Calculated properties

We ran QSGW on rhombohedral PbGe3Te4 (R3m) and found that its calculated energy gap is 0.9 eV.
When monoclinic NbW2Mo4 (C2/m) (at a pressure of 8 GPa) is calculated with SOGGA, the calculated energy gap is 0.0 eV.